Simulation summary

Hf5CN4 (R-3m), neutral N vacancy (site 1 of 2), 30-atom cell by PBEsol (remark: doubtful) → DOS within ~0.4 eV of EF 0.275 states/eV per atom